Calculated properties

At the GGA-PBEsol level, B2 NiMn (using the NiAl cell parameters) shows a density of states within about 0.2 eV of the Fermi level of 0.783 states/eV per atom, a spin polarisation near the Fermi level of -64.61 % and a largest spin moment on one atom of 3.407 μB. At the WC level, CuCo3 in Cmmm (using the IrCo3 cell parameters) shows a density of states within about 0.2 eV of the Fermi level of 1.264 states/eV per atom, a mean Fermi velocity of 2.467 10⁵ m/s, a spin polarisation near the Fermi level of -72.79 % and a largest spin moment on one atom of 1.768 μB. According to GGA-PBE, BaLaSn2O6 in R32 has a density of states within about 0.2 eV of the Fermi level of 0.106 states/eV per atom. At the RPBE level, Cd2BiCl in R3m (on the lattice of Hg2BiCl) shows a density of states within about 0.2 eV of the Fermi level of 0.197 states/eV per atom. According to LDA, a 2D slab of IrAsI (in-plane ε_xx = ε_yy = +3%) has a density of states within about 0.2 eV of the Fermi level of 0.818 states/eV per atom, an energy relative to the unstrained cell of 17.41 meV/atom and a mean in-plane stress, positive in tension of 2.272 N/m. According to GGA-PBEsol, PbP in Fm-3m (at 4 GPa) has a density of states within about 0.2 eV of the Fermi level of 0.332 states/eV per atom and a mean Fermi velocity of 13.93 10⁵ m/s. At the rev-vdW-DF2 level, ZrMo3N4 in P-3m1 (at 3 GPa) shows a density of states within about 0.2 eV of the Fermi level of 0.389 states/eV per atom. According to GFN1-xTB (tight binding), ZrSe2 in Fm-3m has a density of states within about 0.2 eV of the Fermi level of 1.068 states/eV per atom, a mean Fermi velocity of 1.316 10⁵ m/s and an energy relative to the P42/nmc structure of 25.30 meV/atom.